Simulation summary

## HfInRhRu in P4/nmm
r2SCAN results
energy relative to the F-43m order: -10.95 meV/atom

## HfIrSb in P4/nmm
PET-OMat-S (machine-learned potential) results
energy relative to the F-43m order: 255.2 meV/atom

## AlGaOSc₆ in P4₂/mmc
LDA results
remark: doubtful: it includes the strain energy of another functional's geometry
energy relative to the F-43m order: 0.300 meV/atom

## HfMgPtZn in P4/nmm
PBEsol results
remark: doubtful
energy relative to the F-43m order: 36.57 meV/atom

## TaRuCoGa in P-42m
HSE06 results
remark: doubtful: it includes the strain energy of another functional's geometry
energy relative to the F-43m order: -20.54 meV/atom

## H₆KMnNa in P4/nmm
r2SCAN results
remark: doubtful: it includes the strain energy of another functional's geometry
energy relative to the F-43m order: -8.014 meV/atom

## CaTiIrAl in P-42m
optB88-vdW results
remark: doubtful: it includes the strain energy of another functional's geometry
energy relative to the F-43m order: 71.38 meV/atom

## O₄SiSn in R3m
HSE12s results
remark: doubtful: it includes the strain energy of another functional's geometry
energy relative to the F-43m order: 9.401 meV/atom

## GaLiPtTi in P4̄3m
LDA (VWN) results
remark: doubtful: it includes the strain energy of another functional's geometry
energy relative to the F-43m order: 259.7 meV/atom

## CdNiPdSc in P4₂/mmc
PET-OMat-S (machine-learned potential) results
energy relative to the F-43m order: 59.88 meV/atom

## FeMnNbSc in P4/nmm
r2SCAN results
remark: doubtful: it includes the strain energy of another functional's geometry
energy relative to the F-43m order: -28.95 meV/atom

## BaHfNbO₆Pb in P4₂/mmc
PBEsol results
energy relative to the F-43m order: 3.469 meV/atom